{"compound": "ZrSnO4", "space_group": "P-3m1", "system": "(0001) plane strained biaxially by -1.5%", "method": "PBE+D3(BJ)", "a [angstrom]": 3.198, "cell parameter along the c axis [angstrom]": 9.227, "mass density [g/cm3]": 5.567, "average nearest-neighbour interatomic distance [angstrom]": 2.104, "distance from tin to the closest atom in its first coordination shell [angstrom]": 2.111, "distance from Sn to its farthest first-shell neighbor [angstrom]": 2.111}
{"compound": "Sc2Ge2S5", "system": "sheet", "method": "r2SCAN meta-GGA", "valence band maximum below the vacuum level [eV]": 6.17}
{"compound": "GeSnSTe", "space_group": "P4/mmm", "system": "at 8 GPa", "method": "PET-MAD-S 1.6 (machine-learned potential)", "V/N [A^3/atom]": 23.6}
{"compound": "Ta8C3N5", "space_group": "Pmmm", "system": "ordered Pmmm structure with 58% unlike-atom pairs", "method": "DFT (PBE)", "average DOS within approximately ±0.4 eV of the Fermi level [states/eV per atom]": 0.344}
{"compound": "HfNi12Al3", "space_group": "P4/mmm", "method": "DFT (PBE)", "magnetic moment [μB/atom]": 0.12}
{"compound": "Cd2SSe", "space_group": "I212121", "system": "-2% biaxial strain in the (001) plane", "method": "DFT (PBEsol)", "directionally averaged hole effective mass (harmonic mean) [m_e]": 0.199, "strain energy Es [meV per atom]": 3.410, "mean in-plane stress σ∥ (positive = tensile) [GPa]": -0.957}
{"compound": "SnGe", "space_group": "R3m", "system": "(0001) plane strained biaxially by +0.5%", "method": "DFT (PBEsol)", "calculated energy band gap [eV]": 0.00}
{"compound": "LaLuO3", "space_group": "P3m1", "method": "DFT (PBE)", "remark": "without LO-TO splitting", "highest phonon wavenumber at q = 0 (without LO–TO splitting) [cm⁻¹]": 512}
{"compound": "GaAlO3", "space_group": "R-3", "system": "ordered R-3 structure with 62% unlike-atom pairs", "method": "DFT (PBEsol)", "total energy minus that of the R32 configuration in which 75% of pairs are unlike [meV per atom]": 5.194}
{"compound": "Rb4GaTaF12", "space_group": "P-3m1", "method": "DFT (PBEsol)", "static dielectric constant ε0": 7.0}
{"compound": "Ga4PSb3", "space_group": "Pmm2", "system": "cell parameters taken from In4PSb3", "method": "DFT (PBEsol)", "bulk modulus K [GPa]": 18}
{"compound": "Ge2SiN4", "space_group": "Cc", "system": "shear strain of +2.25% between the [010] and [001] directions", "method": "DFT (PBEsol)", "remark": "doubtful", "directionally averaged hole effective mass (harmonic mean) [m_e]": 1.363}